DFT results

Task: estimate the optB88-vdW result for Cu2 Li1 P2 Y1(10-10) (P-3m1, #164) (10.2-Å-thick slab) (remark: doubtful: it includes the strain energy of another functional's geometry).
Answer: specific surface energy 1.74 J/m^2

Q: What does HSE06 give for Ru1 Si3 Th1(100) (I4mm, #107) (6.3-Å-thick slab) (remark: doubtful: it includes the strain energy of another functional's geometry)?
A: The specific surface energy is 1.62 J/m^2.

Task: estimate the HISS result for Ge1 Ni4 Zn3(100) (I4/mmm, #139) (5.7-Å-thick slab) (remark: doubtful: it includes the strain energy of another functional's geometry).
Answer: specific surface energy 1.51 J/m^2

Q: What does PET-OMat-S (machine-learned potential) give for the (110) surface of FeP4 (C2221) (8.9 Å film)?
A: The specific surface energy is 1.17 J/m^2.

Task: estimate the HSE06 result for ordered CdS0.5Se0.5(110) (I-42d, #122) (8.4-Å-thick slab).
Answer: specific surface energy 0.35 J/m^2

Q: What does PET-OMAD-S (machine-learned potential) give for Mo1 N3 Y1(100) (Ama2, #40) (7.4-Å-thick slab)?
A: The specific surface energy is 1.26 J/m^2.

Q: What does optPBE-vdW give for Ag8 Sb1(100) (I4/mmm, #139) (8.7-Å-thick slab) (remark: doubtful: it includes the strain energy of another functional's geometry)?
A: The specific surface energy is 0.90 J/m^2.

Task: estimate the vdW-DF3-opt1 result for the (001) surface of SrPtH4 (Immm) (7.0 Å film).
Answer: specific surface energy 0.37 J/m^2

Task: estimate the r2SCAN+D3(BJ) result for Ga2 O1 Y4(100) (I4/mmm, #139) (11.2-Å-thick slab).
Answer: specific surface energy 1.34 J/m^2

Q: What does r2SCAN+rVV10 give for the (110) surface of TiFe2Si (Fm-3m) (4.0 Å film) (remark: doubtful)?
A: The specific surface energy is 2.73 J/m^2.

Q: What does MS0 give for α-YC2(001) (6.1-Å-thick slab) (remark: doubtful: it includes the strain energy of another functional's geometry)?
A: The specific surface energy is 1.03 J/m^2.

Q: What does HSE06 give for In3 Pt1 Sn2 Y3(10-10) (P-62m, #189) (19.5-Å-thick slab) (remark: doubtful: it includes the strain energy of another functional's geometry)?
A: The specific surface energy is 0.66 J/m^2.